Calculated properties

Calculations on Zr7Ca2O16 [R-3, No. 148] with DFT-r2SCAN yield a Fröhlich polaron constant α of conduction electrons of 5.15, a stabilisation energy of the electron polaron of 440 meV, a Fröhlich α (holes) of 4.90, a stabilisation energy of the hole polaron of 420 meV and an average energy of the polar longitudinal-optic modes of 79 meV.